| formula | symmetry | functional | remark | result |
|---|---|---|---|---|
| GaSc7N8 | I4/mmm | r2SCAN | - | volume 11.2 Å³ per atom |
| Al4PAs3 | Pmm2 | r2SCAN | without LO-TO splitting | highest zone-center phonon frequency 419 cm⁻¹ |